First-principles data

Ge4Sn4S2Te5Se (space group P2/m, monoclinic) by PET-OMat-S (machine-learned potential) -> V/N 27 A^3/atom
K2Cd2STeSe (space group Cm, monoclinic), ε_biax = -1.5% in the (001) plane by CHGNet 0.3.0 (machine-learned potential) -> V/N 33 A^3/atom
Gd3In3Si (space group Imm2) by PET-OMat-S (machine-learned potential) -> V/N 27 A^3/atom
Ti2WC2 (space group P4/mbm, tetragonal) by HSE12s -> V/N 10 A^3/atom